Computed values

- interstitial B atom beneath the PtSi(011) surface with Si termination, lattice parameters ordered b < a < c, 1.3 atoms nm⁻² B, minimum-energy site 2.37–4.73 Å into the slab: rev-vdW-DF2 (remark: this method missed its lab check on pure metals; a host atom moved far off its site; reference state: metastable, as a structure with a displaced host atom lies lower) energy relative to B on the surface 0.79 eV